Simulation summary

formula	system	theory	remark	quadrupole coupling C_Q of ¹⁷O [MHz]
amorphous In-Ga-Zn-O (In:Ga:Zn = 2:1:3)	O atom (bonded to 2 In and 2 Zn; 3.70 Å from the defect) at an O vacancy (charge +2; the missing O was bonded to 3 In and 1 Zn; nearest metals Zn at 2.1 Å, In at 2.2 Å, In at 2.4 Å, In at 2.6 Å and In at 3.5 Å)	HSE06 on r2SCAN geometries	such values missed their lab check; a learned potential made the glass; includes a lasting rearrangement of the glass	-2.59